Calculated properties

AsCl6CoTl in #149 by r2SCAN+U+rVV10 → convex hull distance ΔE_hull 75 meV per atom, mass density 3.68 g/cm3, ΔEf with SOC -0.889 eV/atom